Simulation summary

Compound, Space group, Case, Theory, Remark, Result
zinc-blende SiGe, "F-43m, no. 216", "Va_Si×, 54-atom cell", DFT-r2SCAN, doubtful, total spin moment per cell 0.221 μB; highest spin moment of any atom 0.015 μB
zinc-blende boron phosphide, "F-43m, no. 216", "Va_B×, 54-atom cell", DFT-PBEsol, doubtful, total spin moment per cell 0.183 μB; highest spin moment of any atom 0.014 μB
orthorhombic AlIn₃P₄, "Pmm2, no. 25", "Va_Al×, 32-atom cell", DFT-PBE, "doubtful: the moment doesn't fit the electron count, so bands are partly filled on this k-mesh", total spin moment per cell 1.889 μB; highest spin moment of any atom 0.194 μB
hexagonal MoSSe, "P-6m2, no. 187", "S_Mo× (next to 6 Se), 24-atom cell", rVV10, "doubtful: the moment doesn't fit the electron count, so bands are partly filled on this k-mesh", total spin moment per cell 0.615 μB; highest spin moment of any atom 0.227 μB
trigonal Al₄Se₃S, "P3m1, no. 156", "As_S, 25% As", DFT-HSE06, doubtful, total spin moment per cell 1 μB
monoclinic magnesium metasilicate (MgSiO₃), "C2/m, no. 12", "Sb_Mg, 16.7% Sb", DFT-PBEsol, -, total spin moment per cell 0.999 μB; highest spin moment of any atom 0.249 μB
β-germanium nitride, -, "Al_Ge, 8.33% Al", DFT (LDA), doubtful, total spin moment per cell 0.000 μB; highest spin moment of any atom 0.000 μB
rhombohedral Pt₄KRbSe₆, "R3m, no. 160", "Ir_Pt (6-fold site), 1 in 8", DFT-PBEsol, "doubtful: the moment doesn't fit the electron count, so bands are partly filled on this k-mesh", total spin moment per cell 0.800 μB; highest spin moment of any atom 0.221 μB
tetragonal Al₂Ru, "I4/mmm, no. 139", "Fe_Ru, under -0.5% of biaxial strain in the (001) plane, 1 in 9", DFT-PBE, doubtful, total spin moment per cell 0.296 μB; highest spin moment of any atom 0.463 μB
rhombohedral tricalcium silicate, "R3m, no. 160", "As_O (site 1 of 9), 1 in 15", PBE+D3(BJ), -, total spin moment per cell 1 μB; highest spin moment of any atom 0.579 μB
ScGaAl2N4, Pm, "neutral N vacancy (next to 1 Al, 1 Ga and 2 Sc), 32-atom cell", DFT-PBEsol, -, total spin moment per cell 0.999 μB; highest spin moment of any atom 0.156 μB
Ga4Al3As7, Cm, "neutral Al vacancy (site 1 of 3), 42-atom cell", DFT (LDA), doubtful, total spin moment per cell 0.154 μB; highest spin moment of any atom 0.057 μB
sinoite (disilicon dinitride oxide), -, "S_N, 1 in 12", DFT-PBEsol, -, total spin moment per cell 1 μB; highest spin moment of any atom 0.239 μB
orthorhombic GaInPAs, "Pmm2, no. 25", "Va_As×, 32-atom cell", DFT (LDA), "doubtful: the moment doesn't fit the electron count, so bands are partly filled on this k-mesh", total spin moment per cell 0.648 μB; highest spin moment of any atom 0.136 μB
ε-molybdenum trioxide, -, "N_O (2-fold site), 16.7% N", DFT-r2SCAN, -, total spin moment per cell 1 μB; highest spin moment of any atom 0.669 μB
monoclinic Ti₂MnCdO₆, "Pc, no. 7", "Ga_Cd, 1 in 4", DFT-r2SCAN, "not the ground state; doubtful: the moment doesn't fit the electron count, so bands are partly filled on this k-mesh", total spin moment per cell 19.97 μB; highest spin moment of any atom 4.119 μB
Si, R-3m, "neutral Si vacancy, under +1% of biaxial strain in the (111) plane, 32-atom cell", DFT-PBEsol, "doubtful: the moment doesn't fit the electron count, so bands are partly filled on this k-mesh", total spin moment per cell 0.663 μB; highest spin moment of any atom 0.053 μB
orthorhombic Zn₃CdO₄, "Amm2, no. 38", "Cu_Zn (site 2 of 2), 16.7% Cu", LAK, -, total spin moment per cell 1 μB; highest spin moment of any atom 0.698 μB
Al2S3, Cc, "neutral Al vacancy (site 2 of 2), 30-atom cell", DFT-PBE, -, total spin moment per cell 0.999 μB; highest spin moment of any atom 0.164 μB
monoclinic Ge₃Si₃N₈, "Cc, no. 9", "In_Ge (site 2 of 3), 1 in 6", DFT-PBE, "doubtful: the moment doesn't fit the electron count, so bands are partly filled on this k-mesh", total spin moment per cell 0.898 μB; highest spin moment of any atom 0.081 μB
trigonal GaAl₅N₆, "P31m, no. 157", "C_N (site 3 of 3), 5.56% C", DFT-PBEsol, -, total spin moment per cell 1 μB; highest spin moment of any atom 0.266 μB
rock-salt lithium hydride, -, "Ni_Li, 12.5% Ni", DFT-PBE, "doubtful: the moment doesn't fit the electron count, so bands are partly filled on this k-mesh", total spin moment per cell 0.632 μB; highest spin moment of any atom 0.421 μB
rhombohedral Zn₃Mg₂O₅, "R-3m, no. 166", "Cu_Zn (site 1 of 2), 16.7% Cu", DFT-PBE, -, total spin moment per cell 1 μB; highest spin moment of any atom 0.573 μB
cubic TaK₂SbO₆, "Fm-3m, no. 225", "N_O, 1 in 24", optB88-vdW, -, total spin moment per cell 1 μB; highest spin moment of any atom 0.451 μB
trigonal Sn₂HfS₅Se, "P3m1, no. 156", "Sb_Se, 1 in 4", DFT (LDA), doubtful, total spin moment per cell 0.001 μB; highest spin moment of any atom 0.000 μB
trigonal W₂SeTe₃, "P3m1, no. 156", "Va_W× (next to 3 Se and 3 Te), 24-atom cell", PBE0, -, total spin moment per cell 0.000 μB; highest spin moment of any atom 0.000 μB
orthorhombic GaLiNa₂As₂, "Cmce, no. 64", "Va_As× (site 2 of 2), 24-atom cell", PW91, doubtful, total spin moment per cell 0.333 μB; highest spin moment of any atom 0.032 μB
gallium phosphide (GaP), -, "Va_Ga×, 32-atom cell", DFT-PBE, "doubtful: the moment doesn't fit the electron count, so bands are partly filled on this k-mesh", total spin moment per cell 1.889 μB; highest spin moment of any atom 0.330 μB
PbSiCTe, -, "Va_Pb× in a sheet, 36-atom cell", DFT-PBEsol, doubtful, total spin moment per cell 0.500 μB; highest spin moment of any atom 0.065 μB
monoclinic Si₅GeN₈, "Cc, no. 9", "Ga_Si (site 2 of 5), 1 in 10", DFT-PBEsol, doubtful, total spin moment per cell 0.499 μB; highest spin moment of any atom 0.124 μB
monoclinic SiGe₅N₈, "Pm, no. 6", "Va_Ge× (site 4 of 5), 42-atom cell", vdW-DF-cx, -, total spin moment per cell 4 μB; highest spin moment of any atom 0.829 μB
1T-hafnium disulfide, "P-3m1, no. 164", "Sc_Hf, under +3% of biaxial strain in the (0001) plane, 1 in 9", revPBE, doubtful, total spin moment per cell 0.043 μB; highest spin moment of any atom 0.003 μB